DFT results

Within r²SCAN, neutral antisite Ir on the Si sublattice (5-fold site) in LaIrSi₃ in I4mm (25-atom cell, from the pure elements) is found to have a defect formation energy of -0.38 eV.
Within PET-MAD-S 1.6+D3(BJ) (machine-learned potential), a sheet of ScCl₃ in R-3 (1 layer) is found to have a cleavage energy of 0.19 J/m².
N on the O site in corundum (Al₂O₃) (1 in 24) was studied in PBE+D3(BJ) (remark: doubtful: it includes the strain energy of another functional's geometry), where its substitution energy equals 5.27 eV.
Within PBEsol, a (0001) film of Co (about 10 Å thick, with Ni for the outermost Co) is found to have a work function of 5.12 eV.
ordered CuGa₀.₅Al₀.₅O₂(10-10) in P-3m1 (7.6 Å film) was studied in PBEsol, where its ionization potential equals 4.98 eV.
Within PBE, CoNiSi₂(010) in Pmc2₁ (5.8 Å film) is found to have a work function of 4.29 eV.
Mo2SSe3 in P-3m1 was studied in PBE+D3(BJ), where its calculated widest gap near the Fermi level equals 0.424 eV and its calculated gap between filled and empty levels equals 0.424 eV.
Within LDA, the (110) surface of rock-salt ZnO in Fm-3m (10.6 Å film) is found to have a calculated band gap of 0.00 eV. When bulk ZnO (phase not stated) is measured, the band gap is 3.37 eV (direct, bulk, approximate).
Within HSE06, the (11-20) surface of InGaSb2 in P3m1 (6.8 Å film) is found to have an electron affinity of 4.19 eV.
Within PBEsol, C49 HfSi₂(001) in Cmcm (7.3 Å film) is found to have a density of states within about 0.2 eV of the Fermi level of 0.355 states/eV per atom.
Within PBEsol, the (0001) surface of hcp Cu in P63/mmc (10.3 Å film) is found to have a work function of 4.92 eV. Experiment gives Cu (Fm-3m) a work function of 4.48 eV (approximate, photoelectric threshold).
tetragonal ZrO₂(100) (5.4 Å film) was studied in LDA, where its electron affinity equals 2.73 eV. Experiment gives ZrO2 (phase not stated) an electron affinity of 2.5 eV.
Within r²SCAN, Mn₂AlSb(001) in P2₁ (14.8 Å film) is found to have a calculated band gap of 0.00 eV.
Within PBEsol, WO2 in P21/c (remark: doubtful: it includes the strain energy of another functional's geometry) is found to have an energy of formation of -1.72 eV per atom. In experiments on it, the formation enthalpy is -137 kcal/mol.
The (100) surface of TiPdSi2 in Pmn21 (3.9 Å film) was studied in PBE, where its work function equals 4.55 eV.
Within HSE06@PBE, ordered Ga₀.₂Al₀.₈As₀.₂Sb₀.₈(010) in P1 (6.5 Å film) is found to have a calculated band gap of 0.65 eV.